α-HfNBr was studied in PBE+D3(BJ), where its ε_s equals 15.0.

Within GGA-PBE, Te1 Zn1 (+0.75% biaxial strain parallel to (001)) (remark: doubtful) is found to have an ε_s of 12.3. In experiments on unstrained Te1 Zn1 (zincblende, F-43m), the static permittivity is 10.1 (single crystal).

zircon-type YAsO4 [I41/amd] (+1.6% uniaxial strain along [100], other dimensions held) was studied in GGA-PBE, where its ε_s equals 10.7.

fluorite-type MgF2 was studied in GGA-PBE, where its ε_s equals 11.1. Measurements on MgF2 (phase not stated) find a static permittivity of 5.5 (radar frequency).

rock-salt ZnO [Fm-3m] was studied in GGA-PBE, where its ε_s equals 30.3. As measured, ZnO (P63mc) has a static permittivity of 8.8 (298 K).

cubic BaZrO3 was studied in GGA-PBE (remark: doubtful), where its ε_s equals 82.4. Experimentally, BaZrO3 (Pm-3m) has a static permittivity of 43 (perovskite, 298 K).

Within r²SCAN, beta-Zr2N2S is found to have an ε_s of 21.7.

In2 N3 Y1 [P-3m1] (using the YSc2N3 cell parameters) was studied in GGA-PBE (remark: doubtful), where its ε_s equals 30.6.

marcasite-type OsP2 [Pnnm] (-0.8% uniaxial strain along [010]) was studied in r²SCAN (remark: doubtful), where its ε_s equals 27.5.

Within GGA-PBE, cubic antiperovskite Na3OI (+2.4% biaxial strain parallel to (001)) is found to have an ε_s of 9.0.

MgZnO2 [R-3m] (-1.2% biaxial strain in the (0001) plane) was studied in GGA-PBEsol, where its ε_s equals 15.1.

CaO2 [I4/mmm] was studied in GGA-PBEsol, where its ε_s equals 20.3.

hieratite (K2SiF6) (-1.6% uniaxial strain parallel to [001]) was studied in GGA-PBE, where its ε_s equals 5.9.

ordered K0.4Na0.6F [I4/mmm] was studied in GGA-PBEsol, where its ε_s equals 12.1.

Within GGA-PBE, tetragonal ZrO2 (-1.5% biaxial strain parallel to (001)) is found to have an ε_s of 53.6. Measurements on unstrained ZrO2 (tetragonal, P42/nmc) find a static permittivity of 26 (ceramic, 298 K, at 100 kHz).

Within GGA-PBEsol, ordered Sc0.5In0.5N [R-3m] (-1.5% uniaxial strain parallel to [0001]) is found to have an ε_s of 41.3.